DFT results

We ran r2SCAN+U on KCoMn2O6 (P-1) and found that its crystal density is 4.48 g/cm3 and its energy above the lowest-energy combination of other phases is 45 meV per atom.

We ran HSE06 hybrid DFT on NdBiTeO<sub>6</sub> (P2<sub>1</sub>2<sub>1</sub>2<sub>1</sub>) (remark: 4f levels left out) and found that its calculated minimum direct band gap is 4.62 eV.

We ran r2SCAN meta-GGA on the (100) surface plane of indium titanate (Pnma) and found that its surface energy σ is 1.01 J/m^2.

We ran HSE06 hybrid DFT on ZrNbMoO<sub>6</sub>(AsO<sub>4</sub>) (P4<sub>2</sub>) (carriers: holes) (remark: or more) and found that its largest eigenvalue of the HSE06 hole effective mass tensor is 50 mₑ.

We ran r2SCAN meta-GGA on the (102) surface plane of ScMnRh<sub>2</sub> (P4/mmm) and found that its surface energy σ is 1.88 J/m^2.

We ran r2SCAN meta-GGA on Nd2BiHfO4 (P4/mmm) (remark: 4f moments left out) and found that its magnetic moment per atom is 0.00 Bohr magnetons per atom.

We ran r2SCAN+rVV10 on Lu<sub>2</sub>SeS<sub>2</sub> (Immm) and found that its G is 35 GPa and its E-modulus is 87 GPa.

We ran Boltzmann equation in r2SCAN+U on WBO3 (C2/c) and found that its relative contribution of phonon coherences to the lattice thermal conductivity at 300 K (BTE, r2SCAN+U) is 1.00 % and its mean relative phonon linewidth at 300 K (BTE, r2SCAN+U) is 0.60 %.

We ran Boltzmann equation in r2SCAN on wurtzite beryllia (temperature: 300) and found that its directionally averaged lattice contribution to the thermal conductivity at 300 K (DFT, r2SCAN) is 379.7 W/(m·K), its lattice thermal conductivity along the least conductive direction at 300 K (BTE, r2SCAN) is 373.05 W/(m·K), its κ<sub>L</sub>,max/κ<sub>L</sub>,min at 300 K (r2SCAN, BTE) is 1.03, its mean relative phonon linewidth at 300 K (BTE, r2SCAN) is 0.18 % and its relative coherence contribution to the lattice thermal conductivity at 300 K (BTE, r2SCAN) is 0.03 %. In the lab, BeO (P63mc) shows a thermal conductivity of 220 W/(m K).

When ordered KIn<sub>0.5</sub>Ga<sub>0.5</sub>Sn<sub>2</sub> (Cc) is calculated with r2SCAN+rVV10, the mean atomic volume is 30.0 A^3/atom.

When Ag<sub>3</sub>TaSe<sub>4</sub> (P-43m) is calculated with HSE06 hybrid DFT, the calculated minimum direct band gap is 2.98 eV and the crystal density is 5.45 g/cm3.

We ran r2SCAN+U on the (001) surface plane of scheelite-type lead(II) tungstate and found that its surface energy σ is 0.35 J/m^2.

We ran r2SCAN+rVV10 on AgAuAs<sub>2</sub>Te<sub>2</sub> (Cc) and found that its crystal density is 7.68 g/cm3 and its E<sub>coh</sub> is 3.03 eV atom⁻¹.

When Li6Mg7Ni12Ta2O27 (P-3m1) (temperature: 300) is calculated with r2SCAN+U (remark: without scattering by spins), the maximum directional κ<sub>L</sub> at 300 K from the r2SCAN+U phonon Boltzmann transport equation is 8.41 W/(m·K), the r2SCAN+U BTE mean phonon thermal conductivity at 300 K neglecting phonon-isotope scattering is 7.12 W/(m·K), the lattice thermal conductivity along the a axis at 300 K from the Boltzmann transport equation with r2SCAN+U is 6.29 W/(m·K), the b-axis κ<sub>L</sub> at 300 K from the phonon BTE with r2SCAN+U is 6.29 W/(m·K) and the κ<sub>L</sub> along c at 300 K (r2SCAN+U, phonon BTE) is 8.41 W/(m·K).

We ran r2SCAN meta-GGA on K2BiVO6 (P212121) and found that its mean atomic volume is 16.9 A^3/atom.

We ran Boltzmann equation in PET-MAD, on a structure that the potential relaxed and DFT didn't on Cs<sub>2</sub>KSb (F-43m) (temperature: 300) and found that its mean frequency-normalised phonon linewidth at 300 K from MLIP-based Boltzmann transport is 24.43 %.